We ran r²SCAN on Sc3RuIn2 [P-3m1] (no spin) and found that its ΔH_f is -0.54 eV atom⁻¹.